{"formula": "hydroxylated (101) face of α-cristobalite SiO2 with 4.9 OH nm⁻² present as single silanols", "case": "band of the Si-O stretch of OH bonded to Si and Zn (one mode per cell) at the reacting site before the step Zn-O-H* + HfCl4 → Zn-O-HfCl3* + HCl (earlier: ZnMe2 binds at O-H and loses Me as CH4, then H2O replaces the grafted group's Me with OH, releasing CH4), 1.6 nm² cell", "xc": "r2SCAN+rVV10", "remark": "such values missed their lab check in r2SCAN+rVV10", "vibrational frequency in the harmonic approximation [cm-1]": 864, "ω_harm (D in place of H) [cm-1]": 860}